Computed values

crystal; symmetry; theory; calculated electronic band gap [eV]
TiCeO4; P4/nbm, no. 125; HSE06 hybrid DFT; 3.16
KSeO2F; Pnma, no. 62; HSE06 hybrid DFT; 4.85